Computed values

| crystal | symmetry | case | functional | remark | E_surf [J m⁻²] | measured |
|---|---|---|---|---|---|---|
| InAlSbAs | R3m | (101̄1) facet | r²SCAN+rVV10 | - | 0.89 | - |
| diamond-cubic Ge | Fd-3m | (211) surface | DFT (r2SCAN) | - | 1.25 | Ge (Fd-3m): surface energy 1.06 J/m² ({111} implied) |
| Ca₂BeZn₃P₄ | P3̄m1 | (022̄1) facet | DFT (r2SCAN) | - | 0.54 | - |
| TlZnB5O10 | P21/c | (11-1) surface | DFT (r2SCAN) | - | 0.78 | - |
| Pt₄AgAu | Cm | (001) facet, a different cut | DFT (r2SCAN) | - | 1.13 | - |
| SiSe2 | Pna21 | (001) surface | DFT (r2SCAN) | - | 0.22 | - |
| NaTaTe₂ | P6₃/mmc | (101̄0) facet | r²SCAN+rVV10 | - | 0.58 | - |
| CaIr₂Al₂ | I4/mmm | (112) facet | DFT (r2SCAN) | - | 1.53 | - |
| Mg₂₉Ga₂Te₃₂ | P4̄2m | (101) facet | r²SCAN+rVV10 | may be polar | 0.48 | - |
| InZr₄N₃ | P6₃/mmc | (101̄0) facet | DFT (r2SCAN) | - | 1.81 | - |
| MnIr₂ | Cmcm | (110) facet | DFT (r2SCAN) | - | 2.39 | - |
| Ag₂CdSnTe₃S | Cm | (001) facet | r²SCAN+rVV10 | may be polar | 0.73 | - |
| Tl2ScSbSe4 | R-3m | (01-12) surface | r²SCAN+rVV10 | - | 0.45 | - |
| Ta₃Pd₆Hg₂ | Pmmn | (001) facet | r²SCAN+rVV10 | - | 0.59 | - |
| Ta12MoO33 | C2 | (110) surface | DFT (r2SCAN) | - | 1.06 | - |
| W₃Mo₃Te₈ | R3 | (21̄1̄3) facet | r²SCAN+rVV10 | - | 0.58 | - |